Simulation summary

Task: estimate the r2SCAN result for Hf3NbO in #221.
Answer: theoretical band gap 0.00 eV

Q: What does r2SCAN+U+rVV10 give for GeRuO3 in #148 (spin-unpolarized)?
A: The theoretical band gap is 0.34 eV.

Task: estimate the r2SCAN+rVV10 result for CsNbWO5F2 in #31.
Answer: theoretical band gap 2.36 eV

Q: What does r2SCAN give for CuZnBeAlTe4 in I-4?
A: The theoretical band gap is 2.07 eV.